Computed values

Formula	Space group	Method	Remark	Energy relative to the Cmme structure [meV/atom]
MoTi	Cmmm	EAM (force field)	doubtful: it relaxed to a cell whose proportions differ from the given one's by over 8%	9.69